Simulation summary

F-43m 3C-SiC with Bi impurities filling 6.25% of the C sites (N_Bi = 3.0×10²¹ cm⁻³), periodic array of neutral dopants, at the undoped r2SCAN lattice, no spin-orbit coupling by TASK on r2SCAN geometries (remark: not checked against measurements; the valence band edge is ill-defined) -> theoretical mean energy of the Bi p level in the gap (above the valence band edge) 0.30 eV, theoretical bottom of the Bi p level in the gap (above the valence band edge) -0.26 eV, theoretical top of the Bi p level in the gap (above the valence band edge) 0.90 eV, degree of filling of the bismuth p level in the forbidden gap 100 %, share on Bi of the Bi p level in the gap 32 %
TiN in No. 225, manganese on the titanium site (Mn_Ti) by optB86b-vdW on r2SCAN geometries -> Mn magnetic moment 3.33 μB
clean monoclinic HfO2(001) surface, surface Hf atom (bonded to 4 O, and to C of the adsorbate; 0.8 Å below the adsorbate-free surface's top heavy atom) beside reacted AlMe3 (split into C2H6Al (on Hf and O) and CH3 (on Hf)), coverage 0.95 per nm² by PBEsol ΔSCF on r2SCAN+rVV10 geometries (remark: its lab check passed, but had no case like this; the surface is metastable, as it has a lower form; other products may be lower; less sure for a transition metal in a compound) -> Hf 4f7/2 chemical shift referenced to the substrate's own Hf 4f7/2 line -0.29 eV
Si nitride Si-N bond cleavage by F⁻ (Si(NH2)3-NHSi(NH2)3 cluster, water as solvent), 3 further explicit waters, etchant at 1 mol/L, associative path by r2SCAN-D4/SMD//B3LYP-D4 (remark: this method missed its lab check) -> Gibbs free energy of association of the separated reactants into the reactant complex at 25 °C 19.0 kJ/mol, free energy of the Si–F bond-forming transition state TS1 relative to the isolated reactants at 25 °C 61.6 kJ/mol, relative free energy ΔG of the adduct IM1 at 25 °C (separated reactants taken as zero) 38.9 kJ/mol, ΔG of TS2 vs. separated reactants (H transfer, 25 °C) 59.2 kJ/mol, Gibbs free energy change from the separated reactants to the second intermediate, an adduct, at 25 °C 53.2 kJ/mol, G_rel of the 3rd TS (Si-N bond-breaking step, T = 25 °C, zero at isolated reactants) 62.5 kJ/mol
sapphire (Al2O3), interstitial nitrogen (N_i), charge -1, atom: Al with 5 O at 1.86 to 2.04 Å and 1 N at 1.89 Å, 1.9 Å from the defect by PBEsol ΔSCF on r2SCAN geometries (remark: such values missed their lab check, which had only other elements) -> binding-energy shift of the Al 2p photoemission peak from its position in the defect-free material -0.90 eV
a bilayer of WSSe (Se-W-S from the bottom) on WSSe (S-W-Se from the bottom) in AbA BcB stacking, sites lettered from the bottom, anions in capitals, in an applied vertical field D/ε0, positive upward, atoms held fixed by HSE06 on r2SCAN+rVV10 geometries (remark: not checked against measurements) -> out-of-plane electronic sheet polarizability divided by ε_0 (slope of the potential step as a function of field) 10.53 Å
Pd2Si (20-21) in No. 189, outer planes as cut: Pd/Si/Pd/Pd2Si at depths of 0.0/0.1/0.4/0.5 Å by optB88-vdW//rev-vdW-DF2 (remark: not checked against measurements) -> E_surf (at mid-range chemical potentials) 1.5 J/m2
the aqueous cleavage of the Ge-Sn bond of Ge(OH)3-SnH3 (a cluster model of GeSn) by F⁻, 3 further explicit waters, etchant at 1 mol/L, associative path by LC-ωPBE-D3(BJ)/SMD//B3LYP-D4 (remark: this method missed its lab check) -> ΔG(isolated reactants → IM3) at 25 °C (bond broken and new group on the center in IM3) 101.1 kJ/mol, ΔG‡ of TS4 (H transfer) measured from the separated reactants at 25 °C 120.0 kJ/mol, Gibbs free energy change from the separated reactants to the product complex at 25 °C 35.5 kJ/mol
[Zr(NCS)(OH)3(H2O)2] in aqueous solution, octahedral, singlet, ligand bound by 1 N; ligand, in any protonation state: thiocyanate by B3LYP-D4/C-PCM with 12 explicit outer waters -> average Zr–N(ligand) bond length 2.239 Å, mean Zr–O(hydroxo) distance 2.012 Å, d_avg(Zr–OH₂) 2.316 Å, number of hydrogen bonds accepted from the solute by outer-shell water molecules 6, hydrogen-bond number N_HB (donor: outer waters, acceptor: solute) 5
La/Al co-doped SrTiO3 perovskite (4 La replacing Sr and 4 Al replacing Ti per 8 f.u.), one quasi-random cell, stress-free, space group Cc by r2SCAN+rVV10 (remark: not checked against measurements) -> fraction of O character at the top of the valence band 0.96, Ti contribution to the conduction band minimum 0.88, O contribution to the conduction band minimum 0.08
reduced-density amorphous InGaZnO4 (ρ = 5.53 g cm⁻³), O atom (bonded to 1 In, 1 Ga and 1 Zn; 2.83 Å from the defect) at an O vacancy (charge +2; the missing O was bonded to 2 In, 1 Ga and 1 Zn; nearest metals Zn at 2.2 Å, In at 2.5 Å, In at 2.6 Å, Ga at 3.0 Å and Ga at 3.3 Å) by HSE06 on r2SCAN geometries (remark: such values missed their lab check; a learned potential made the glass; includes a lasting rearrangement of the glass) -> nuclear quadrupole coupling constant C_Q of ¹⁷O 5.62 MHz
Si dangling bond (backed by two O and one Si) with added Cl near the interface of SiO2 on Si0.75Ge0.25(110) strained to Si, 1.4 Å into the amorphous SiO2 from interface 1 by r²SCAN (remark: one site in one model; the site was built around H, so may be tight; a lower structure may be missing; not checked against measurements) -> binding energy E_b referenced to an isolated Cl atom, positive for a bound state, with the defect charge unchanged at 0 4.20 eV, binding energy relative to an isolated Cl atom (positive if bound) with the Fermi level at the valence band maximum of Si0.75Ge0.25 4.16 eV, binding energy with respect to free atomic chlorine for a mid-gap Fermi level in Si0.75Ge0.25 (positive means favourable) 4.20 eV, Cl binding energy relative to the gas-phase atom (positive when bound, electron chemical potential at the Si0.75Ge0.25 CBM) 4.20 eV